Calculated properties

clean Ru(0001), F atom (bonded to Ta; F-Ta 1.88 Å) of intact adsorbed TaF5, at a coverage of 0.99/nm² by r2SCAN ΔSCF on r2SCAN+rVV10 geometries (remark: not checked against measurements) -> initial-state part of the F 1s shift (relative to F bonded to Ta in gaseous TaF5, a mean over 5 such atoms, after adding the adsorbate-free surface's work function) -1.44 eV
bare anatase-phase TiO₂ (101) substrate, F atom (bonded to Cl) of intact adsorbed ClF3, at a coverage of 0.86/nm² by r2SCAN ΔSCF on r2SCAN+rVV10 geometries (remark: not checked against measurements; at best metastable, as a reacted form is lower) -> initial-state part of the F 1s shift (relative to F bonded to Cl in gaseous ClF3, 1.61 Å from its heavy neighbour) -1.34 eV
clean β-Si₃N₄(0001) slab, F atom (in F4Mo; bonded to Mo; F-Mo 1.82 Å) of reacted MoF6 (split into F3Mo (on N) and 3 × F (on Si)), at a coverage of 0.67/nm² by r2SCAN ΔSCF on r2SCAN+rVV10 geometries (remark: not checked against measurements; the surface is metastable, as it has a lower form; other products may be lower) -> ΔBE_initial(F 1s) vs. F bonded to Mo in MoF₆(g) 0.42 eV
clean (101̄0)-oriented GaN surface, F atom (bonded to W; F-W 1.95 Å; one of 2 alike) of intact adsorbed WF6, at a coverage of 1.01/nm² by r2SCAN ΔSCF on r2SCAN+rVV10 geometries (remark: not checked against measurements; partly dissociated, with a bond stretched by over 18%) -> ΔBE_initial(F 1s) vs. F bonded to W in WF₆(g) -1.86 eV